Computed values

According to r²SCAN, CrFeCoS4 (#91) has a largest atomic moment of 3.69 μB, a magnetisation of 0.47 T, a size of the spin polarisation at Fermi level of 9 % and a lead of parallel spins over the best other order of -103 meV per magnetic atom.
At the r²SCAN level, Cm3NiPd2 (#63) shows a largest atomic moment of 6.87 μB, a magnetisation of 0.00 T, a size of the spin polarisation at Fermi level of 0.0 % and a lead of parallel spins over the best other order of -16 meV per magnetic atom.
When ReFeBa2O6 (cubic double perovskite, Fm-3m) is measured, the saturation moment per atom is 0.304 μB (polycrystal, low temperature). According to r²SCAN, ReFeBa2O6 (#187) has a largest atomic moment of 3.75 μB, a magnetisation of 0.00 T, a size of the spin polarisation at Fermi level of 0.0 % and a lead of parallel spins over the best other order of -5.4 meV per magnetic atom.
According to r²SCAN+U, LiMn3O2F3 (P-4m2) has a largest atomic moment of 4.13 μB, a magnetisation of 0.00 T and a lead of parallel spins over the best other order of -110 meV per magnetic atom.
According to r²SCAN+U, Fe3Na4F12 (#1) has a largest atomic moment of 4.04 μB, a magnetisation of 0.29 T and a lead of parallel spins over the best other order of -41 meV per magnetic atom.
At the r²SCAN+rVV10 level, MnTi2Te6 (P-3m1) (remark: the magnetic order is undecided) shows a largest atomic moment of 3.53 μB, a magnetisation of 0.15 T, a size of the spin polarisation at Fermi level of 38 % and a lead of parallel spins over the best other order of 0.0 meV per magnetic atom.
According to r²SCAN+U, NbNi2Ba3O9 (#160) has a largest atomic moment of 2.03 μB and a magnetisation of 0.17 T.
According to r²SCAN, MgMn3Ni4 (Im-3m) has a largest atomic moment of 3.74 μB, a magnetisation of 1.68 T, a size of the spin polarisation at Fermi level of 1 % and a lead of parallel spins over the best other order of 101.8 meV per magnetic atom.
According to r²SCAN, Rh3Ce2Si5 (#72) has a largest atomic moment of 0.70 μB, a magnetisation of 0.00 T, a size of the spin polarisation at Fermi level of 0.0 % and a lead of parallel spins over the best other order of -19 meV per magnetic atom.
According to r²SCAN, CoMnLaGe2 (#119) has a largest atomic moment of 3.54 μB, a magnetisation of 0.00 T and a size of the spin polarisation at Fermi level of 0.0 %.
At the r²SCAN level, AlGd2Ge6 (#12) shows a largest atomic moment of 7.08 μB, a magnetisation of 0.00 T and a size of the spin polarisation at Fermi level of 0.0 %.
According to r²SCAN, CrLiSe2 (#62) has a largest atomic moment of 2.91 μB, a magnetisation of 0.00 T and a lead of parallel spins over the best other order of -0.9 meV per magnetic atom.